Simulation summary

Task: estimate the r2SCAN result for AuHf₂Si₂ (P4/mbm).
Answer: formation energy from the elements -0.65 eV per atom

Task: estimate the HSE06 result for VCo4Al5 (P4/mmm) (remark: doubtful: it includes the strain energy of another functional's geometry).
Answer: formation energy from the elements -0.42 eV per atom

Q: What does MACE-MPA-0 (machine-learned potential) give for FeMn₅C₂ (Pmn2₁)?
A: The formation energy from the elements is -0.12 eV per atom.

Task: estimate the r2SCAN+D3(BJ) result for a sheet of WMoSSe3 (P21/m) (1 layer).
Answer: formation energy from the elements -0.68 eV per atom